Simulation summary

- Cl⁻ production by DEA to gas-phase CH2ClCH2Cl with CH2ClCH2 as the neutral fragment, parent molecule: 1,2-dichloroethane: ωB97M-V//ωB97X-D3(BJ) (remark: not checked against measurements) thermochemical threshold E_th(0 K) -0.01 eV